First-principles data

monoclinic La4CoPdSn8 [Cm] | PBEsol | formation enthalpy -0.73 eV per atom
Ti2Nb3MoC4 [P3m1] | RPA@r²SCAN (remark: doubtful: it includes the strain energy of another functional's geometry) | formation enthalpy -0.38 eV per atom
monoclinic Li7Cu [C2/m] | r²SCAN | formation enthalpy 0.03 eV per atom
triclinic Ag3AuC4N4S4 [P1] | HSE06 (remark: doubtful: it includes the strain energy of another functional's geometry) | formation enthalpy 0.24 eV per atom
tetragonal NiGa2 [P4/mmm] | r²SCAN | formation enthalpy -0.28 eV per atom
cubic ScCu4Sn [F-43m] | RPA@r²SCAN | formation enthalpy -0.22 eV per atom
orthorhombic HfRuNiSi2 [Cccm] | SevenNet-l3i5 (machine-learned potential) | formation enthalpy -0.76 eV per atom
triclinic Mg2Y2Rh4SnSi3 [P-1], P-1 order with 42% unlike pairs | vdW-DF2 (remark: doubtful: it includes the strain energy of another functional's geometry) | formation enthalpy -0.64 eV per atom
XeF3 [P21/c] | r²SCAN+D3(BJ) | formation enthalpy -0.66 eV per atom
CaRuFeP2 [I-4m2] | r²SCAN | formation enthalpy -0.84 eV per atom
cubic BaYPd4 [F-43m] | PET-OMAD-S (machine-learned potential) | formation enthalpy -0.61 eV per atom
hexagonal Hf4InC2Sb [P-6m2] | PBEsol | formation enthalpy -0.81 eV per atom
orthorhombic Ti6CrMn5 [Cmmm] | PBEsol | formation enthalpy -0.22 eV per atom
trigonal Al3CoNi [P3m1] | r²SCAN | formation enthalpy -0.51 eV per atom
triclinic Cd2Sn2HgTe5 [P-1], P-1 order with 44% unlike pairs | PBEsol | formation enthalpy -0.25 eV per atom
tetragonal Nb2Co2GaBi [I-42d] | TM (remark: doubtful: it includes the strain energy of another functional's geometry) | formation enthalpy -0.20 eV per atom
HfCoGa2 [Cmcm] | GAM (remark: doubtful: it includes the strain energy of another functional's geometry) | formation enthalpy -0.54 eV per atom
NbRe2S4Se2 [P3m1] | r²SCAN+D3(BJ) | formation enthalpy -0.57 eV per atom
FrCs2Ag3Sb2 [R-3m] | HSE06 | formation enthalpy -0.40 eV per atom
tetragonal CuGa2PS2 [I-4m2] | r²SCAN | formation enthalpy -0.64 eV per atom
orthorhombic Li2ZnGeS4 [Aem2] | PBEsol | formation enthalpy -0.90 eV per atom
Cu10AlSn [P-62m] | PBEsol | formation enthalpy -0.06 eV per atom
cubic Zr4Ag3Pd5Sn4 [P-43m] | PBEsol | formation enthalpy -0.54 eV per atom
monoclinic Hg4Cd2SeTe5 [Cm] | r²SCAN | formation enthalpy -0.33 eV per atom
monoclinic CdPbHg4Se2Te4 [C2] | HSE06 | formation enthalpy -0.30 eV per atom
orthorhombic Ag2ZnGeS2Se2 [Fmm2] | PBEsol | formation enthalpy -0.31 eV per atom
tetragonal Nb2VAu2 [I4/mmm] | PBEsol | formation enthalpy -0.14 eV per atom
triclinic Zn2Si2AsP2Sb [P1] | PBEsol | formation enthalpy -0.15 eV per atom
SmMn2Ga2 [I4/mmm] | PBEsol (remark: not the ground state) | formation enthalpy -0.12 eV per atom
trigonal Hf4Si2CN [P-3m1] | optB88-vdW | formation enthalpy -1.02 eV per atom
tetragonal Zr3Au [P4/mmm] | PBEsol | formation enthalpy -0.34 eV per atom
triclinic Hg3STe2 [P1] | LDA (remark: doubtful: it includes the strain energy of another functional's geometry) | formation enthalpy -0.17 eV per atom